Computed values

Compound	Case	Method	Remark	net growth per cycle (GPC) of Pt at 100 °C [atoms/nm²]	net growth per cycle (GPC) of Si at 100 °C [atoms/nm²]	net growth per cycle (GPC) of Pt at 200 °C [atoms/nm²]	net growth per cycle (GPC) of Si at 200 °C [atoms/nm²]
thermal ALD of PtSi on Si-terminated PtSi(011) (axes b < a < c) from Pt(CH3)2(cod), then SiH3N(CH3)2	doses: 10 Pa for 2 s then 100 Pa for 10 s, with 5 s purges, cod: 1,5-cyclooctadiene	a mean-field microkinetic model on optB88-vdW//rev-vdW-DF2 (worse than guessing on published processes)	this model missed its lab check; growth from the precursor alone may be false; the model has no sink for the precursor's carbon, so any that stays limits growth; saturation is unsure, as dense layers rebuild the surface; no growth of PtSi, with solid SiC favoured; that may be false, as this functional puts deposition too far uphill	0.00	0.00	0.00	0.00